| formula | symmetry | case | functional | remark | result |
|---|---|---|---|---|---|
| MoNbPt4 | Pmmm, orthorhombic | - | vdW-DF3-opt1 | - | calculated E_g 0.00 eV |
| Au3Ti2 | P4/nmm, tetragonal | - | r2SCAN meta-GGA | - | average DOS within approximately ±0.2 eV of the Fermi level 0.461 states/eV per atom; spin polarization near E_F 17.35 %; max. atomic spin moment m_s 0.489 μB |
| Hg2SeTe | R3m | +3% biaxial strain in the (11-20) plane | Stillinger-Weber (force field) | without LO-TO splitting | maximum zone-center phonon frequency (no LO-TO splitting) 201 1/cm |
| Au3CsS2 | P-3m1, trigonal | - | PBEsol+D3(BJ) | doubtful: it relaxed to a cell whose proportions differ from the given one's by over 8% | formation enthalpy -0.42 eV atom⁻¹ |
| MoSeTe3Ti | P3m1, trigonal | - | DFT-LDA | - | average DOS within approximately ±0.2 eV of the Fermi level 0.438 states/eV per atom |
| B2NP | Pmn21 | - | HISS | - | calculated E_g 1.63 eV |
| Br8CaSr3 | I4/mmm, tetragonal | +3% uniaxial strain along [001] | DFT (PBEsol) | - | volume 32.2 Å³/atom |
| GaRhZn2 | P63/mmc, hexagonal | - | HSE06 hybrid DFT | - | formation enthalpy -0.46 eV atom⁻¹ |
| O7P4Pd2S5 | P1, triclinic | - | HSE06 hybrid DFT | - | calculated E_g 2.57 eV |
| PbSSeSn | Pmm2, orthorhombic | +3% biaxial strain in the (100) plane, other dimensions held | r2SCAN+rVV10+SOC | - | elastic strain energy 14.53 meV atom⁻¹; mean in-plane normal stress in the tension-positive convention 2.579 GPa |
| Ba4Cd2PSb3 | Cm, monoclinic | - | DFT-LDA | doubtful: it includes the strain energy of another functional's geometry | formation enthalpy -0.86 eV atom⁻¹ |
| K4Sb2Zn | R-3m, rhombohedral | -1% biaxial strain in the (10-10) plane | vdW-DF-cx | - | elastic strain energy 0.855 meV atom⁻¹; mean in-plane normal stress in the tension-positive convention -0.334 GPa |
| As4Ca4HgZn3 | P1, triclinic | - | DFT (PBEsol) | - | volume 22.8 Å³/atom |
| Mg2S3SeSi | P1, triclinic | - | PET-OMAD-S (machine-learned potential) | without LO-TO splitting | maximum zone-center phonon frequency (no LO-TO splitting) 511 1/cm |
| TaPd2P2 | P-3m1 | - | r2SCAN meta-GGA | - | volume 15.7 Å³/atom |
| Mo2VW3 | P4/mmm, tetragonal | on the lattice of VNb2W3 | AM05 | - | average DOS within approximately ±0.2 eV of the Fermi level 0.486 states/eV per atom |
| B2CoMo2 | Immm, orthorhombic | +0.5% biaxial strain in the (001) plane | PET-OMAD-S (machine-learned potential) | - | volume 10.1 Å³/atom |
| Sr2PtO4 | Cmmm | - | SevenNet-l3i5 (machine-learned potential) | - | shear modulus (VRH average) 41.69 GPa; Young's modulus (Voigt–Reuss–Hill average) 107.3 GPa; Poisson's ratio (Hill) 0.287; isotropic aggregate V_P 4.835 km/s; transverse wave speed c_T in a polycrystalline solid 2.643 km/s; Debye temperature from elastic constants 339.5 K |
| TaPtCu4 | F-43m | - | r2SCAN+rVV10 | - | average DOS within approximately ±0.2 eV of the Fermi level 0.514 states/eV per atom |
| In3GaAl2N6 | P3m1 | +1.2% biaxial strain in the (0001) plane | r2SCAN meta-GGA | without LO-TO splitting | maximum zone-center phonon frequency (no LO-TO splitting) 796 1/cm |
| CdS2Se2Zn3 | R3m, rhombohedral | - | DFT (PBEsol) | - | bulk modulus 65 GPa |
| FeLuO6Sr2 | Fm-3m, cubic | - | vdW-DF2 | not the ground state | net magnetic moment μ 0.30 μB/atom |
| TaMo3 | Immm | +1.5% shear strain between [010] and [001] | r2SCAN meta-GGA | - | mean nearest-neighbour (NN) spacing 2.737 angstrom; shortest Ta–X distance (X in the first shell) 2.757 angstrom; maximum first-shell bond length around tantalum 2.787 angstrom |
| Ir3W2Zn | P4/mmm, tetragonal | - | HSE06 hybrid DFT | - | average DOS within approximately ±0.2 eV of the Fermi level 0.345 states/eV per atom |